Simulation summary

Within r2SCAN meta-GGA, C15 CaAl2 in Fd-3m is found to have a formation energy of the most stable exchange antisite pair of 2.90 eV.
Within r2SCAN meta-GGA, rhombohedral Sm₆MoO₁₂ in #148 is found to have a formation energy of the most stable exchange antisite pair of 1.47 eV.